rhombohedral LiRuGe (R-3m, rhombohedral) / r2SCAN / volume 16.7 Å³/atom